Simulation summary

LaB2C4 (C2/c) was studied in PBEsol, Reuss's bound at 300 K, where its PBEsol Reuss bulk modulus KR at 300 K equals 140.9 GPa.
PaRu2Ga (No. 123) was studied in r2SCAN meta-GGA, where its theoretical band gap equals 0.00 eV.
AlF3 (Fd-3m) was studied in DD-RSH-CAM, where its theoretical DD-RSH-CAM direct–fundamental gap difference Eg,dir − Eg equals 0.42 eV.
AgHgNO3 (No. 44) was studied in the Bethe-Salpeter equation (on r2SCAN's bands), where its BSE binding energy of the lowest singlet exciton equals 0.565 eV, its energy of the first bright exciton relative to the lowest singlet exciton equals 0.000 meV, its total oscillator strength of the lowest bright exciton equals 2.93 per nm³, its lowest bright exciton oscillator strength for optimally polarised light equals 8.8 per nm³ and its singlet–triplet exchange splitting of the lowest exciton equals 211.6 meV.
LiLaI2 (No. 194) was studied in r2SCAN+rVV10, where its heat of formation equals -1.26 eV/atom.
Within r2SCAN meta-GGA, TaOsGe (No. 62) is found to have an atomic volume of 15.5 Å3/atom.
Within r2SCAN+rVV10, SrGa2As2 (No. 166) is found to have a net magnetization of 0.00 μB/atom.
TlInSn2S4 (No. 12) was studied in r2SCAN+rVV10, where its heat of formation equals -0.61 eV/atom.
Na2AuP (No. 63) was studied in optB86b-vdW, where its heat of formation equals -0.48 eV/atom.
Within DFT (PBEsol), HoPd5Ge (No. 123) is found to have a fully quasi-harmonic average linear thermal expansivity at 300 K using the PBEsol functional of 12.6 ppm/K and a fraction of the positive contribution to thermal expansion canceled by modes with negative Grüneisen parameters at 300 K (PBEsol) of 0.0 %.
Within r2SCAN meta-GGA, Sc2GeB2 (No. 187) is found to have a net magnetization of 0.00 μB/atom.
K2CaGe2Te2O12 (No. 148) was studied in HSE06+D3, where its atomic volume equals 12.9 Å3/atom.
HgNb3S6 (No. 187) (wavelength: 555, thickness: 200) was studied in r2SCAN meta-GGA, where its CIE b* equals -1, its C* value in CIELAB colour space equals 8, its solar absorptivity of a planar surface equals 63 %, its T_vis (daylight, 200 nm thick film) equals 0.0 %, its width of the energy window where the principal components of Re ε differ in sign equals 0.19 eV and its reflectance difference between polarizations at 555 nm equals 7 points.
Within r2SCAN meta-GGA, Re2B3 (No. 166) is found to have an atomic volume of 9.6 Å3/atom.
Within HSE06 hybrid DFT, TlAuCl4 (I41/a) is found to have a theoretical band gap of 2.31 eV.
Within a learned potential, Reuss's bound at 300 K, on a structure that the potential relaxed and DFT didn't, Ni5Ga3 (Cmmm) is found to have a Reuss bulk modulus at 300 K from a machine-learning interatomic potential of 160 GPa.